Within rev-vdW-DF2 on r²SCAN+rVV10 geometries, the reaction Ca-O + H2O → Ca-OH + H-O of one molecule with one Ca-O bond in CaMgSi2O6 (amorphous) (one typical site with d(Ca–O) = 2.27 Å, CN(attacked Ca) = 6 O, CN(leaving O) = 1 Si + 2 Ca, angles at O = 117° and 135° to this bond) (remark: barely checked against measurements; a learned potential made the glass; other bonds change too; probably about 0.2 eV too low, to judge by coupled cluster on molecules; the search is unsure in glasses with a metal; the attacked bond doesn't fully break) is found to have a transition-state energy (relative to the free gas and the empty glass) of 1.42 eV.
Within DFT (r2SCAN), cubic TiN (titanium mononitride) (Fm-3m, #225) (constant hydrostatic P = 8 GPa, tension ∥ [111], other σ_ij relaxed, σ and ε referenced to the state under P alone) (remark: past the first instability in r2SCAN) is found to have a distance between the Ti-N neighbours that the load stretches most (at 35% tensile strain) of 2.312 Å, a distance between the Ti-N neighbours that the load stretches most (at 37.5% tensile strain) of 2.332 Å, a distance between the Ti-N neighbours that the load stretches most (at 40% tensile strain) of 2.352 Å, a distance between the Ti-N neighbours that the load stretches most (at 42.5% tensile strain) of 2.371 Å, a distance between the Ti-N neighbours that the load stretches most (at 45% tensile strain) of 2.390 Å and a distance between the Ti-N neighbours that the load stretches most (at 47.5% tensile strain) of 2.405 Å.
Within CCSD(T)//PBE0-D3(BJ), the gas-phase reaction SCl2 → SCl + Cl (remark: not checked against measurements) is found to have a bond dissociation enthalpy at 298 K of 244.3 kJ/mol.
Within r²SCAN+rVV10, an N atom (in C7H13HfN2; bonded to 2 H and Hf; donating an H bond to N) of the adsorbed product of the step N-Hf(C5H5)(NMe2)2* + NH3 → N-Hf(C5H5)(NH2)(NMe2)* + HNMe2 (earlier: HfCp(NMe2)3 binds at N-H and loses NMe2 as HNMe2) on (0001)-oriented β-Si3N4 with surface concentrations of 6.0 × 10¹⁴ NH2/cm² and 6.0 × 10¹⁴ NH/cm² (at a coverage of 0.67/nm²) (remark: the product may have lower forms) is found to have a shortest bond length N-H of 1.01 Å, a longest bond length N-H of 1.02 Å, a bond length N-Hf of 2.02 Å, a hydrogen-bond length from H to its acceptor (donated to N) of 2.08 Å and a height above the adsorbate-free surface's top heavy atom of 2.1 Å.
The reaction Si-O + H2O → Si-OH + H-O of one molecule with one Si-O bond in methylated silica glass (SiCOH) with three Si atoms per methyl group (simulation cell Si30C10O55H30) (single site chosen for a low-energy transition state: bond length 1.64 Å, Si under attack with 3 O and 1 C neighbors, departing O with 2 Si neighbors and a bond angle of 124°) was studied in rev-vdW-DF2 on r²SCAN+rVV10 geometries (remark: not checked against measurements; the glass is a bond-switching model), where its energy of the molecule beside the bond before it reacts (relative to the free gas and the empty glass) equals -0.45 eV.
cubic Al4 Pt13 Y6 (Im-3m, #229) (DFT-r2SCAN optimised crystal structure) was studied in hybrid DFT (HSE06), where its product ρλ of resistivity and mean free path (constant mean free path) equals 31.4 ×10⁻¹⁶ Ω m².
the transition-state structure for N diffusing into the Rh(111) slab (weakest-bound atom of a 5.3 atoms/nm² N adlayer (3 per supercell), between its preferred adsorption site and its preferred subsurface site in the top 2.15 Å, others still adsorbed) was studied in rev-vdW-DF2, where its largest displacement of a host atom (in the cell, from all its N atoms together) equals 1.16 Å and its strain energy of the host lattice (in the cell, from all its N atoms together) equals 2.20 eV.
An In atom (neighbours O at 2.06, 2.19, 2.20 and 2.20 Å; nearest metal Zn at 3.00 Å; 2.22 Å from the defect) with the most spin in its sphere at an O vacancy (charge +1; the missing O was bonded to 1 In and 3 Zn; nearest metals Zn at 1.9 Å, Zn at 2.0 Å, In at 2.2 Å, Zn at 2.4 Å and Ga at 3.4 Å) in a-InGaZnO4 was studied in HSE06 on r²SCAN geometries (remark: a learned potential made the glass; it may ionize in a larger cell; this form is never the stable one in HSE06), where its net s spin on the atom (in its PAW sphere) equals 0.180 electrons, its net p spin on the atom (in its PAW sphere) equals 0.048 electrons and its net d spin on the atom (in its PAW sphere) equals 0.004 electrons.
the gas-phase reaction CH3CH(CH3)NCCHNC(CH3)CH3 → CH3C(CH3)NCHCN + CH3CHCH3 was studied in rev-vdW-DF2//PBE0-D3(BJ) (remark: not checked against measurements), where its reaction enthalpy at 298 K equals 190.4 kJ/mol.
the isolated neutral Pd–Bi diatomic system (head-on impact, CM-frame energies, lowest electronic state obtained) was studied in scalar-relativistic Hartree-Fock (remark: not checked against measurements), where its distance of closest approach (at 300 eV) equals 1.023 Å, its distance of closest approach (at 1000 eV) equals 0.765 Å and its distance of closest approach (at 3000 eV) equals 0.561 Å.
Within transition-state theory on rev-vdW-DF2//r²SCAN+rVV10, the reaction HfCp(NMe2)3 → C11H22HfN3* + H* (by C-H scission; HfCp(NMe2)3 = (cyclopentadienyl)tris(dimethylamido)hafnium) at a full inhibitor layer of benzotriazole (bound by benzotriazole → C6H5N3*; 2.0 per nm²), less one molecule per cell, on clean W(110) surface (1.48 nm² supercell, gas pressure 10 Pa) (remark: not checked against measurements; with estimated vibrations) is found to have a Arrhenius activation energy of the reaction from the adsorbed state (250 °C) of 1.05 eV, a log10 of the rate constant of the reaction from the adsorbed state in s⁻¹ (250 °C) of 3.0, a log10 of the reverse rate constant in s⁻¹ (250 °C) of 2.3 and a log10 of the reaction probability per collision (250 °C) of -0.6.
An O atom (in a molecule with no bond to the surface; bonded to C; accepting 2 H bonds from O) of intact adsorbed hexafluoroacetylacetone (enol) on α-cristobalite SiO2(101) with 4.9 single silanols per nm² (coverage 0.61 per nm²) was studied in r²SCAN+rVV10, where its bond length O-C equals 1.24 Å, its shortest hydrogen-bond length from H to its acceptor (accepted from O) equals 1.64 Å and its height above the adsorbate-free surface's top heavy atom equals 1.3 Å.
the gas-phase reaction HfCp2Cl2 + NH3 → HfCp2Cl(NH2) + HCl was studied in r²SCAN-D4//PBE0-D3(BJ) (remark: not checked against measurements), where its reaction enthalpy at 298 K equals 90.9 kJ/mol.
One Ne atom in amorphous Si28B6P4O75 (BPSG, 3 B : 2 P : 14 Si) (at one cell's bottleneck, in a ring of 5 Si, 1 B, 1 P and 7 O atoms, centred 2.25 Å from the nearest atom of the undisturbed glass, closest contact Ne to B 2.47 Å, at the transition state) was studied in r²SCAN+rVV10 (remark: the glass is a bond-switching model), where its Bader charge of Ne equals -0.02 e, its largest displacement of an atom of the glass equals 0.31 Å and its strain energy of the glass equals 0.11 eV.
Within ωB97M-V//ωB97X-D3(BJ), the gas-phase dissociation SiCl2(OtBu) → SiCl(OtBu) + Cl (remark: not checked against measurements) is found to have a bond dissociation energy at 0 K of 2.61 eV.
As on Al's site in ScAl7N8 (Cm) (an ordered alloy, on the 2a site with 4 N neighbours at a mean 1.91 Å) was studied in DFT (r2SCAN), where its distance from the As atom to its nearest neighbour, N (charge 0) equals 1.90 Å, its displacement of the As atom from the lattice site (charge 0) equals 0.08 Å, its distance from the As atom to its nearest neighbour, N (charge -2) equals 2.02 Å, its displacement of the As atom from the lattice site (charge -2) equals 0.51 Å, its distance from the As atom to its nearest neighbour, N (charge -3) equals 2.04 Å and its displacement of the As atom from the lattice site (charge -3) equals 0.74 Å.
Within ωB97M-V/C-PCM//B3LYP-D4, the aqueous cleavage of the Zn-O bond of Zn(OH)(H2O)2-OGa(OH)2(H2O) (a cluster model of an oxide of In, Ga, Zn or Sn, such as IGZO or ITO) by oxalic acid (explicit solvation by 3 further H2O, 1 mol dm⁻³ etchant, mechanism in which the metal first coordinates the new ligand) (remark: this method missed its lab check; the metal has fewer neighbors than in many solids, so may react far more easily than its film; the metal may hold too few waters; ωB97M-V's barriers on metals are below measured ones; forms with a further bridge, which can be much lower, were left out) is found to have a Gibbs energy barrier at 25 °C (largest rise from the reactants or any minimum reached first) of 25.1 kJ/mol and a log10 of the Eyring rate per bond in s⁻¹ (25 °C, 1 mol/L of etchant) of 8.4.
Within ωB97M-V without VV10//ωB97X-D3(BJ), gaseous MoCl3(NCMe) (name: (acetonitrile)trichloromolybdenum) is found to have a dipole moment of 9.89 D.
Within transition-state theory on ωB97M-V//r²SCAN+rVV10, the reaction MeSO3H → O3SMe* + H* (by O-H scission; MeSO3H = methanesulfonic acid) on amorphous Al2O3 film surface with an areal OH density of 7.2/nm² (1.11 nm² supercell, gas pressure 10 Pa) (remark: r2SCAN+rVV10 missed its lab check on sticking probabilities; no saddle was found; one patch of a glass that a learned potential made; the product can fall back, so it assumes a further step that takes 1 s; the slab has a lower form) is found to have a log10 of the net rate per site in s⁻¹, ignoring competing reactions (150 °C) of 4.2, a log10 of the net rate per site in s⁻¹, ignoring competing reactions (250 °C) of 0.9, a log10 of the net rate per site in s⁻¹, ignoring competing reactions (350 °C) of -1.6 and a log10 of the net rate per site in s⁻¹, ignoring competing reactions (450 °C) of -3.4.
Within DFT (r2SCAN), an unbroken, regular Si-O bond in the vicinity of the a-SiO2-on-a-InGaZnO4 interface (model no. 2) (2.1 Å into the amorphous SiO2 from interface 1, total charge 0, reaction: Si-O + a free H atom → Si• + H-O) (remark: one path at one site in one model; an end point may not be fully relaxed; a higher saddle may be missing; more than one step, with one saddle converged; not checked against measurements) is found to have an energy of the transition state relative to the neutral site alone and a free H atom of 0.79 eV.
An O atom (neighbours Ga at 1.84 Å (which has 4 O), In at 2.10 Å (5 O), In at 2.17 Å (5 O)) in amorphous In-Ga-Zn-O (In:Ga:Zn = 2:1:1) (defect-free, melt-quenched sample 1, broadened by 1 eV, energy scale aligned to the experimental peak of ZnO) was studied in r²SCAN with a full core hole (remark: such values missed their lab check; a learned potential made the glass), where its onset of the O K-edge absorption (where the cross-section reaches 0.25 Mb) equals 531.93 eV, its centroid of the O K-edge absorption (over 528 to 548 eV) equals 538.35 eV, its peak energy of the O K-edge absorption (1st of 2 peaks) equals 533.7 eV and its peak energy of the O K-edge absorption (2nd of 2 peaks) equals 539.7 eV.
Within LC-ωPBE-D3(BJ)/SMD//B3LYP-D4, the aqueous cleavage of the Si-O bond of Si(OSiH3)2(SiH3)-OSiH3 (a cluster model of silicon's native oxide) by water (associative route in pure H₂O, 3 explicit waters in addition to the reactants) (remark: this method missed its lab check) is found to have a Gibbs energy of the reactant complex relative to the separated reactants (25 °C) of 27.9 kJ/mol, a Gibbs energy of the first transition state relative to the separated reactants (Si-O forms and 2 H transfers, 25 °C) of 94.5 kJ/mol, a Gibbs energy of the intermediate relative to the separated reactants (adduct, 25 °C) of 80.7 kJ/mol and a Gibbs energy of the product complex relative to the separated reactants (25 °C) of 32.7 kJ/mol.
defect complex of N_O and H near the interface of amorphous HfO2 on amorphous InGaZn4O7 (d_int = 2.7 Å (in a-InGaZn4O7, from interface #1)) was studied in DFT (r2SCAN) (remark: one site in one model; a metastable level in HSE06; the glass itself may hold the carrier; the passivant doesn't stay bonded at the defect; includes a wider rearrangement of the stack; its depth differs with its charge; the same calculation in HSE06 missed its lab check), where its transition level above valence band of amorphous InGaZn4O7 (+4/+3) equals 1.13 eV, its transition level above valence band of amorphous InGaZn4O7 (+3/+2) equals 1.30 eV and its transition level above valence band of amorphous InGaZn4O7 (+2/+1) equals 0.03 eV.
Within DFT (r2SCAN), AlN:Sc (33.3 cat%), layered hexagonal structure with the layers fixed flat (cell and ions relaxed to zero stress, single Al32Sc16N48 SQS cell) is found to have a lattice constant a of 3.433 Å and a lattice constant c of 4.289 Å.